Calculated properties

collision-limit rate theory on ωB97M-V//ωB97X-D3(BJ) gives the gas-phase formation of ScBr2Cl and Al(CH3)2Br from ScBr3 and Al(CH3)2Cl via ligand exchange (remark: not checked against measurements; no saddle was found, and the real rate may be far lower; the pair may be trapped as a complex) an upper bound on log10 k_HPL at 100 °C (k in cm³/molecule/s) of -9.7, an upper bound on log10 k_HPL at 200 °C (k in cm³/molecule/s) of -9.7, an upper bound on log10 k_HPL at 300 °C (k in cm³/molecule/s) of -9.6 and an upper bound on log10 k_HPL at 400 °C (k in cm³/molecule/s) of -9.6. collision-limit rate theory on PW6B95-D3(BJ)//ωB97X-D3(BJ) gives the gas-phase formation of CuH and SiH3SiH2I from CuI and Si2H6 via ligand exchange (remark: not checked against measurements; no saddle was found, and the real rate may be far lower) an upper bound on log10 k_HPL at 100 °C (k in cm³/molecule/s) of -21.1, an upper bound on log10 k_HPL at 200 °C (k in cm³/molecule/s) of -18.6, an upper bound on log10 k_HPL at 300 °C (k in cm³/molecule/s) of -16.9 and an upper bound on log10 k_HPL at 400 °C (k in cm³/molecule/s) of -15.7. collision theory for hard spheres 5 Å across predicts that the gas-phase formation of Zn(C2H5)Cl and Al(C2H5)2Cl from ZnCl2 and Al(C2H5)3 via ligand exchange (remark: not checked against measurements; no saddle was found, and the real rate may be far lower) has an upper bound on log10 k_HPL at 100 °C (k in cm³/molecule/s) of -9.6, an upper bound on log10 k_HPL at 200 °C (k in cm³/molecule/s) of -9.5, an upper bound on log10 k_HPL at 300 °C (k in cm³/molecule/s) of -9.5 and an upper bound on log10 k_HPL at 400 °C (k in cm³/molecule/s) of -9.4. collision-limit rate theory on r2SCAN-D4//ωB97X-D3(BJ) gives the gas-phase ligand exchange Ta(CH3)3Cl2 + Al(CH3)3 → Ta(CH3)4Cl + Al(CH3)2Cl (remark: not checked against measurements; no saddle was found, and the real rate may be far lower) an upper bound on log10 k_HPL at 100 °C (k in cm³/molecule/s) of -12.1, an upper bound on log10 k_HPL at 200 °C (k in cm³/molecule/s) of -11.2, an upper bound on log10 k_HPL at 300 °C (k in cm³/molecule/s) of -10.7 and an upper bound on log10 k_HPL at 400 °C (k in cm³/molecule/s) of -10.3.